2H-tin disulfide (P-3m1, trigonal), 2D sheet, 2 ML; r2SCAN+rVV10; electron affinity: 5.2 eV; vs experimental value: SnS2 (P-3m1): electron affinity 4.24 eV
NiNbO4 (001) surface (P2/c, monoclinic), 9.9 Å thick film; r2SCAN+rVV10; electron affinity: 7.0 eV
MgZn2O3 (010) surface (Imm2, orthorhombic), 19.4 Å thick film; revPBE; electron affinity: 4.3 eV
scacchite (manganese(II) chloride) (R-3m, rhombohedral), 2D sheet, 2 ML; PBEsol (remark: not the ground state); electron affinity: 4.4 eV